DFT results

Sr2B6O11 (space group P-1, No. 2) by r2SCAN+rVV10 -> calculated density 2.86 g/cm^3, energy above the lowest-energy combination of other phases 128 meV/atom, E_coh per atom 6.59 eV/atom
HfSe2S (space group P21/m) by r2SCAN+rVV10 -> calculated density 6.86 g/cm^3, energy above the lowest-energy combination of other phases -6 meV/atom, E_coh per atom 5.06 eV/atom
Pd5Cd2In2 (space group I4/mmm, No. 139) by DFT-r2SCAN -> calculated density 10.76 g/cm^3, energy above the lowest-energy combination of other phases 20 meV/atom, E_coh per atom 3.56 eV/atom, DOS at EF 0.30 per eV per atom
Na2MgCdP2 (space group P3m1) by DFT-r2SCAN -> calculated density 3.38 g/cm^3, energy above the lowest-energy combination of other phases 71 meV/atom, E_coh per atom 2.49 eV/atom
Sr2In (space group Pnma, No. 62) by DFT-r2SCAN -> calculated density 4.08 g/cm^3, energy above the lowest-energy combination of other phases 7 meV/atom, E_coh per atom 2.42 eV/atom, DOS at EF 0.92 per eV per atom
FeBe4 (space group I4/m, No. 87), non-spin-polarized by DFT-r2SCAN -> calculated density 3.69 g/cm^3, E_coh per atom 3.99 eV/atom
ordered Zr0.5Ti0.5 (space group Pmmn, No. 59) by DFT-r2SCAN -> calculated density 5.61 g/cm^3, E_coh per atom 5.09 eV/atom, DOS at EF 0.84 per eV per atom
Bi3Se4 (space group R-3m) by r2SCAN+rVV10 -> calculated density 7.69 g/cm^3, energy above the lowest-energy combination of other phases 76 meV/atom, E_coh per atom 2.98 eV/atom, DOS at EF 0.37 per eV per atom
ScMo2O6 (space group P21, No. 4) by r2SCAN+U -> calculated density 5.28 g/cm^3, energy above the lowest-energy combination of other phases 33 meV/atom
AgCuHgZnBr6 (space group C2, No. 5) by r2SCAN+rVV10 -> calculated density 5.49 g/cm^3, E_coh per atom 2.44 eV/atom
α-Zn3P2 (space group P42/nmc, No. 137) by DFT-r2SCAN -> calculated density 4.69 g/cm^3, energy above the lowest-energy combination of other phases -73 meV/atom; vs lab value: density 4.55 g/cm³ (tetragonal, 286 K)
YSiHBrF3 (space group P2/m, No. 10) by DFT-r2SCAN -> calculated density 2.99 g/cm^3, energy above the lowest-energy combination of other phases 87 meV/atom, E_coh per atom 4.81 eV/atom
SnGeSe2 (space group Cm) by DFT-r2SCAN -> calculated density 5.58 g/cm^3, energy above the lowest-energy combination of other phases 66 meV/atom, E_coh per atom 3.33 eV/atom
ZnNiMnF6 (space group P42nm, No. 102) by r2SCAN+U -> calculated density 4.53 g/cm^3, energy above the lowest-energy combination of other phases 4 meV/atom
Mg2Si5As8 (space group P-4, No. 81) by DFT-r2SCAN -> calculated density 3.81 g/cm^3, energy above the lowest-energy combination of other phases 149 meV/atom, E_coh per atom 3.45 eV/atom
Ca2Sc7Ni6Bi7Te2 (space group I-4m2, No. 119), non-spin-polarized by DFT-r2SCAN -> calculated density 7.55 g/cm^3, E_coh per atom 4.26 eV/atom, DOS at EF 0.058 per eV per atom